HSE06 run on Cs2BrClF12 (R-3, No. 148) finished: energy of mixing from CsClF6 and CsBrF6 in the R-3 structure = 0.229 meV/atom